{"formula": "La5AgZn4", "case": "(110) slab, with a thickness of about 8 Å", "xc": "DFT-LDA", "density of states within about 0.2 eV of the Fermi energy [states/eV per atom]": 1.003}